Computed values

## LiCa2Pd2 (Immm), element: Li
r²SCAN, harmonic results
1D u_rms(Li) at 298 K (r2SCAN): 0.133 Å